First-principles data

tetragonal WCoPt$_2$ (I4/mmm) was studied in GGA-PBEsol, where its lowest optical phonon frequency at Γ (imaginary shown as negative) equals 73.77 1/cm.

C15 YbFe2 (Fd-3m) was studied in GGA-PBEsol, where its spin polarisation of the electronic states near the Fermi level equals -32.32 % and its maximum local spin moment equals 1.546 μ_B.

Within GGA-PBEsol, a neutral vacant francium site in tetragonal Fr$_2$CuF$_5$ (P4/mmm) (32-atom supercell, elemental reference states) (remark: doubtful) is found to have a defect formation energy of 5.09 eV.

Within GGA-PBEsol, HfZrIr6B (F-43m) is found to have a volume of 14.3 Å3/atom.

The (101) surface of Y5Sn3 (I4/mcm) (13.5 Å film) was studied in r2SCAN meta-GGA, where its electronic density of states near the Fermi level (within about 0.2 eV) equals 0.976 states/eV per atom.

The (010) surface of BaCaSi (Pnma) (5.0 Å film) was studied in HSE06 hybrid DFT, where its calculated band gap E$_g$ equals 0.20 eV.

Within GGA-PBEsol, the (100) surface of Tb2Co2Al (Immm) (4.0 Å film) is found to have an electronic density of states near the Fermi level (within about 0.2 eV) of 3.417 states/eV per atom, a spin polarisation of the electronic states near the Fermi level of -83.70 % and a maximum local spin moment of 5.834 μ_B.

Within PET-OMAD-S (machine-learned potential), a neutral vacant tantalum site in monoclinic TaRu$_3$ (C2/m) (Ta-rich limit, 32-atom supercell) is found to have a defect formation energy of 4.55 eV.

Within DFT-LDA, the (110) surface of tetragonal Ba$_2$Cd (I4/mmm) (d$_{slab}$ = 8.9 Å) is found to have an electronic density of states near the Fermi level (within about 0.2 eV) of 1.229 states/eV per atom.

rhombohedral Rb2InBiI6 (R3) was studied in r2SCAN meta-GGA, where its calculated band gap E$_g$ equals 1.16 eV.

The (100) surface of Rb2PdH4 (I4/mmm) (9.0 Å film) was studied in AM05, where its ionization potential equals 4.27 eV.

Within DFT-LDA, a sheet of ScTe3 (Cmcm) (2 layers) is found to have a work function φ of 4.85 eV.

Within HISS+SOC, a (10-10) film of YRhZn (about 12 Å thick (on the ordered crystal's own axes), with Co for the outermost Rh) is found to have a calculated band gap E$_g$ of 0.00 eV.

Within r2SCAN meta-GGA, a neutral barium antisite on the lanthanum site in tetragonal BaLa$_2$Mn$_2$O$_7$ (I4/mmm) (cell size N$_{atoms}$ = 24) is found to have an electronic density of states near the Fermi level (within about 0.4 eV) of 0.090 states/eV per atom, a spin polarisation of the electronic states near the Fermi level of 99.99 %, a net spin magnetization integrated over the cell of 15 μ_B and a maximum local spin moment of 3.476 μ_B.

Within DFT-LDA, orthorhombic MgTeMoO$_6$ (P2$_1$2$_1$2) (remark: doubtful: it includes the strain energy of another functional's geometry) is found to have a formation energy from the elements of -2.21 eV per atom.

Within MS0, CdZn3Sn2O8 (R-3m) is found to have a calculated HOMO-LUMO energy gap ΔE$_{HL}$ of 0.686 eV.

rhombohedral calcium orthovanadate (Ca$_3$V$_2$O$_8$) (R$\bar{3}$m) was studied in MN12-SX, where its median optical excitation energy equals 9.437 eV.

Within HSE06 hybrid DFT, a neutral vacant palladium site in cubic HfPd$_3$ (Pm$\bar{3}$m) (Hf-rich limit, 32-atom supercell) (remark: doubtful: it includes the strain energy of another functional's geometry) is found to have a defect formation energy of 1.33 eV.

Within HSE06 hybrid DFT, the (010) surface of monoclinic HfZrCoSi$_2$ (C2/m) (d$_{slab}$ = 5.8 Å) is found to have a work function φ of 4.13 eV.

Within r²SCAN+rVV10, orthorhombic TiPtGe$_2$ (Pmc2$_1$) (remark: doubtful: it includes the strain energy of another functional's geometry) is found to have a formation energy from the elements of -0.48 eV per atom.

The (110) surface of tetragonal BaSr$_3$Zn$_2$ (P4mm) (d$_{slab}$ = 5.5 Å) was studied in r2SCAN meta-GGA, where its calculated band gap E$_g$ equals 0.00 eV.

The (001) surface of orthorhombic KGa (Pnma) (d$_{slab}$ = 12.7 Å) was studied in HSE06 hybrid DFT (remark: doubtful), where its electronic density of states near the Fermi level (within about 0.2 eV) equals 0.450 states/eV per atom.

hexagonal Sc$_3$Hf$_3$MnTeSe (P$\bar{6}$) was studied in rVV10, where its net magnetization equals 0.10 μB per atom.

Within MACE-MPA-0 (machine-learned potential), monoclinic ZrSi$_2$C$_3$ (Cm) is found to have a volume of 12.0 Å3/atom.